DFT results

Task: estimate the transition-state theory on ωB97M-V//r2SCAN+rVV10 result for (dimethylamino)dimethyl(3,3,3-trifluoropropyl)silane adsorbed on a-SiO2 (4.1 OH/nm²) (1.45 nm² supercell) (remark: not checked against measurements; one patch of a glass that a learned potential made; the slab has a lower form).
Answer: Arrhenius activation energy of molecular desorption at 250 °C 1.04 eV, common logarithm of k_des in s⁻¹ for the molecularly adsorbed species leaving intact at 150 °C 7.1, common logarithm of k_des in s⁻¹ for the molecularly adsorbed species leaving intact at 250 °C 9.5, common logarithm of k_des in s⁻¹ for the molecularly adsorbed species leaving intact at 350 °C 11.1 and common logarithm of k_des in s⁻¹ for the molecularly adsorbed species leaving intact at 450 °C 12.2